DFT results

Formula  Space group  Theory  Remark  Energy of mixing from NaBaIn3P4 and NaBaGa3P4 in the P-43m structure [meV/atom]
NaBaIn2GaP4  P-42m  LDA (VWN)  doubtful: it includes the strain energy of another functional's geometry  -14.87